Computed values

Calculations on Ni migration by the vacancy mechanism in Nb4N3 (I4/mmm) (on Nb's site, paired with a vacancy of Nb) with r²SCAN yield a q_Bader(Ni) at the transition state of 0.49 e, a transition-state nickel magnetic moment of 0.9 μ_B, a saddle-point relaxation volume of -5.8 Å³ and a closest Ni-N contact in the saddle-point configuration of 2.00 angstrom.
Calculations on an added Ni atom in a-La2O3 (q = +2, mean over supercells) with r²SCAN (remark: a learned potential made the glass) yield a Bader charge of Ni at the highest-energy point of the migration path of 1.03 e, a M_tot (migration transition state) of 1.3 μ_B, a nearest-neighbour distance of Ni at the migration saddle point of 1.81 angstrom and a network deformation energy of the glass in the activated state of the diffusion hop of 3.36 eV.
With r2SCAN on r2SCAN+rVV10 geometries, we obtain for a surface Ni atom (bonded to 6 Si, and to Nb of the adsorbate; 1.3 Å below the adsorbate-free surface's top heavy atom; one of 2 alike) beside reacted NbCl5 (split into Cl3Nb (on Ni and Si), Cl (on Si) and Cl (on Ni and Si)) on pristine NiSi(010) in the Pnma setting with b as the smallest lattice parameter (coverage = 0.89/nm2) (remark: the thin slab distorts; the surface is metastable, as it has a lower form; other products may be lower) a net Bader charge of the nickel atom in the ground state of -0.46 e and a final-state partial charge on Ni from Bader analysis, including the charge of the core hole of -0.10 e.